Task: estimate the PBEsol result for zinc blende ZnO doped with Al on 8.33% of cation sites, charge-compensated by cation vacancies on 4.17% of cation sites (stress-free, one quasi-random Zn42Al4O48 cell).
Answer: lattice constant a 4.527 Å

Task: estimate the LDA result for planar-constrained hexagonal h-GaN with 8.33% of the cations replaced by Zn and 8.33% by Zr (clamped to the wurtzite phase's (0001) plane at 0% biaxial strain, one quasi-random Ga40Zn4Zr4N48 cell) (remark: not checked against measurements).
Answer: lattice constant a 3.197 Å and lattice constant c 4.975 Å

Q: What does LDA give for B3-type AlN with cation-site occupancies of 4.17% In and 4.17% Gd (stress-free, one quasi-random Al44In2Gd2N48 cell) (remark: not checked against measurements)?
A: The lattice constant a is 4.403 Å.

Q: What does r2SCAN+rVV10 give for planar-constrained hexagonal h-AlN with 8.33% of the cations replaced by Mg and 8.33% by Ti (clamped to the wurtzite phase's (0001) plane at -2% biaxial strain, one quasi-random Al40Mg4Ti4N48 cell) (remark: not checked against measurements)?
A: The lattice constant a is 3.084 Å and the lattice constant c is 4.516 Å.

Q: What does r2SCAN+rVV10 give for B3-type Al$_{0.67}$Sc$_{0.33}$N with cation-site occupancies of 4.17% Mg and 4.17% Ti (stress-free, one quasi-random Al28Sc16Ti2Mg2N48 cell) (remark: not checked against measurements)?
A: The lattice constant a is 4.553 Å.

Task: estimate the r2SCAN+rVV10 result for wurtzite ZnO containing 33.3 at.% cobalt relative to total cations (stress-free, one quasi-random Zn32Co16O48 cell) (remark: not checked against measurements; an electronic state is unsure).
Answer: lattice constant a 3.226 Å and lattice constant c 5.192 Å

Task: estimate the PBEsol result for a rutile cell of 8 TiO$_{2}$ formula units with 2 Ti replaced with Al and 1 O atom removed (lowest arrangement found, (110) film strained 50% of the way to the lattice of IrO2, space group Cm, the ideal rutile cell's axes a ≤ b) (remark: not checked against measurements; the film keeps a shear from its dopants' order).
Answer: lattice constant a 4.500 Å, lattice constant b 4.500 Å and lattice constant c 3.052 Å

Task: estimate the LDA result for zinc blende Al0.75Sc0.25N with Mg on 8.33% of the cation sites and Ti on 8.33% of the cation sites (stress-free, one quasi-random Al28Sc12Ti4Mg4N48 cell) (remark: not checked against measurements).
Answer: lattice constant a 4.500 Å

Task: estimate the r2SCAN+rVV10 result for AlN:Sb (4.17 cat%), layered hexagonal structure with the layers fixed flat (stress-free, one quasi-random Al46Sb2N48 cell) (remark: not checked against measurements).
Answer: lattice constant a 3.319 Å and lattice constant c 4.192 Å

Q: What does PBEsol give for B3-type GaN with cation-site occupancies of 25% Be and 25% Ge (stress-free, one quasi-random Ga24Be12Ge12N48 cell) (remark: not checked against measurements)?
A: The lattice constant a is 4.357 Å.

Q: What does r2SCAN+rVV10 give for B3-type GaN with cation-site occupancies of 25% Sr and 25% Ti (stress-free, one quasi-random Ga24Sr12Ti12N48 cell) (remark: not checked against measurements)?
A: The lattice constant a is 4.774 Å.

Q: What does r2SCAN give for rock salt GaN with Mg on 12.5% of the cation sites and Mo on 4.17% of the cation sites (stress-free, one quasi-random Ga40Mg6Mo2N48 cell) (remark: not checked against measurements)?
A: The lattice constant a is 4.250 Å.